Computed values

monoclinic GaZn4Ag in C2/c | r²SCAN | nearest neighbours (Zn–Zn): 2.61 Å | nearest neighbours (Zn–Ga): 2.63 Å | nearest neighbours (Ag–Zn): 2.69 Å